Computed values

Compound; Symmetry; Theory; Energy of mixing from Sn and C in the Fd-3m structure [meV/atom]
zinc-blende tin carbide; F-43m; vdW-DF-cx; 718.6